monoclinic Cu₂GaAlSe₂S₂ (C2), at a temperature of 600 K by r²SCAN → lattice thermal conductivity within one 100 nm grain (a) 1.6 W/(m K), lattice thermal conductivity within one 100 nm grain (b) 1.5 W/(m K), lattice thermal conductivity within one 100 nm grain (c) 1.7 W/(m K)